Calculated properties

When the reaction CHC* → CH* + C* on Co/Si-terminated CoSi(100) precovered with 12.8 Si per nm² (cell cross-section 1.17 nm^2) is calculated with RPBE//rev-vdW-DF2 (remark: the barrier may be too high, as the path starts above the reactants' lowest state), the activation barrier relative to the adsorbed reactant is 1.20 eV and the difference in gas-referenced transition-state energy between the covered and clean surfaces (covered − clean) is -0.38 eV.

We ran r2SCAN+rVV10 on the etch step (*Ge)2(*GeH)Si(OH) + HF(g) → (*Ge)2(*GeH)SiF + H2O(g) (HF replacing OH) on (100) surface of Si0.5Ge0.5 whose dimers each carry OH on silicon and H on germanium, on alternate sides of the row (fourfold-coordinated Si, initially 1.66 Å from O and 2.39/2.39/2.46 Å from its Ge neighbors, 1.66 Å bond dissociates, 1.22 nm² simulation cell) (remark: this method missed its lab check on barriers; one random arrangement of the alloy) and found that its barrier height ΔE‡ above the adsorbed pre-reaction complex is 1.13 eV, its saddle-point energy relative to the separated-reactant asymptote is 0.42 eV and its energy barrier for the back reaction from the adsorbed product complex is 1.29 eV.

When wurtzite GaN with Ca on 8.33% of the cation sites and Hf on 8.33% of the cation sites ((0001) film at -2% biaxial strain, one quasi-random Ga40Ca4Hf4N48 cell) is calculated with r2SCAN+rVV10, the effective coordination number around Ga is 3.9, the mean bond distance of Ga to its bonded neighbours is 1.936 Å, the effective coordination number around Ca is 4.0, the mean bond distance of Ca to its bonded neighbours is 2.244 Å, the effective coordination number around Hf is 4.1 and the mean bond distance of Hf to its bonded neighbours is 2.042 Å.

We ran rev-vdW-DF2//r2SCAN+rVV10 on the reaction Al* + 3 F* + 2 CH4(g) → Al vacancy + AlF(CH3)2(g) + 2 HF(g) at a top Al atom (originally bonded to 3 F and 3 O) on fluorinated α-phase Al2O3(0001) with 10.2 F per square nanometre (rebuilt surface structure, A_cell = 1.37 nm²) (remark: r2SCAN+rVV10 missed its lab check on which materials etch; the starting site has a lower form; the surface has many rebuilt forms, and lower ones may exist) and found that its overall ΔE per removed atom is 7.66 eV.

We ran ωB97X-D3(BJ) on the reactant complex of the gas-phase ligand exchange MoOCl3 + AlI3 → MoOCl2I + AlClI2 (doublet) and found that its Mo-Cl bond length (bond that breaks during the reaction) is 2.24 Å, its Mayer bond index of the Mo-Cl bond that the reaction cleaves is 1.15, its Al-I bond length (bond that breaks during the reaction) is 2.58 Å, its Mayer bond index of the Al-I bond that the reaction cleaves is 0.67, its d(Mo–I) for the bond formed by the reaction is 2.84 Å and its MBO(Mo–I) for the bond formed during the reaction is 0.72.

When O_i defect in amorphous In-Ga-Zn oxide, cation ratio In:Ga:Zn = 2:3:1 (site whose relaxed geometry at charge 0 is a peroxide anion, neighbors In at 2.10 and 2.13 Å for one O, Ga at 1.91 Å and In at 2.33 Å for its partner, EF at the bottom of the conduction band, ½O2 as reference) is calculated with HSE06 (remark: a learned potential made the glass; not checked against measurements, and a related check on crystals missed; one site in one model), the E^f (q = 0) is 1.07 eV and the E^f (q = -2) is -0.96 eV.

We ran r2SCAN-D4//ωB97X-D3(BJ) on the dipolar dissociation (DD) channel e⁻ + MoBr2 → Br⁻ + [MoBr]⁺ + e⁻ (gas phase) (remark: not checked against measurements) and found that its thermodynamic energy threshold E_thr at 0 K is 8.27 eV.

When the reaction O-H* + PH3 → O-PH2* + H2 on amorphous Si2N2O slab bearing NH2 (1.7 nm⁻²), OH (3.4 nm⁻²) and NH (3.4 nm⁻²) (simulation cell cross-section 1.18 nm²) is calculated with optB88-vdW//r2SCAN+rVV10 (remark: not checked against measurements; its edge-sharing tetrahedra may be unusually reactive; one patch of a glass that a learned potential made; the slab has a lower form), the reaction energy from the separated reactants to the separated products is 0.02 eV.